{"compound": "Rb₄OBrI", "space_group": "I4mm, no. 107", "method": "optB88-vdW", "electron effective mass m* [m0]": 0.33}
{"compound": "Ca4ZnHg3As4", "space_group": "P1", "method": "DFT-LDA", "remark": "doubtful: the gap is so narrow that the bands may be inverted", "electron effective mass m* [m0]": 0.22}